* Sc6In2N (#225): HSE electronic density of states near the Fermi level (within about 0.2 eV) 0.760 states/eV per atom
* MgSc2SnO6 (P-6m2): optPBE-vdW volume 12.4 Å³/atom
* NbC (F-43m): GGA-PBEsol formation enthalpy 0.03 eV/atom; vs expt.: NbC (Fm-3m): formation enthalpy = -138 kJ/mol, or -0.715 eV/atom (298 K)
* CdBi2 (#164): vdW-DF2 (remark: without LO-TO splitting) highest phonon wavenumber at q = 0 (without LO–TO splitting) 83 cm-1
* MoPt2Se5Te (#8), +1.5% uniaxial strain along [010]: r²SCAN+rVV10 volume 23.3 Å³/atom
* B4P3As (P3m1), +1.2% shear strain between [11-20] and [1-100]: GW (G0W0@r²SCAN) theoretical smallest valence-to-conduction band gap at the same k-point 3.323 eV
* Co2PtSnGe (Amm2), at 6 GPa: GGA-PBEsol magnetic moment 0.00 μ_B/atom
* Sn3SeTe2 (#15), -2.4% biaxial strain in the (001) plane: r²SCAN first-shell Sn bond distance (max.) 3.206 Å, lattice strain Δd/d_0 of the (001) planes 2.529 %
* Zr4RhGa (P4/mcc): r²SCAN formation enthalpy -0.55 eV/atom
* ZnCdS4 (P21/c): GGA-PBEsol S-wave velocity of the polycrystalline material 2.638 km/s, elastic-constant Debye temperature T_D 330.7 K
* La2NiHgO6 (#148): CHGNet 0.3.0 (machine-learned potential) C11 114.0 GPa, C12 147.1 GPa, C13 75.73 GPa, C33 148.7 GPa, C44 -9.14 GPa
* SnSi4Ge4C (#8), +1.5% biaxial strain in the (100) plane: r²SCAN volume 20.4 Å³/atom